DFT results

According to LDA, Ga8Te5SeS2 (Pm) (remark: doubtful: it includes the strain energy of another functional's geometry) has an energy of mixing from Ga8Te5Se3 and Ga8Te5S3 in the Pm structure of 1.234 meV/atom.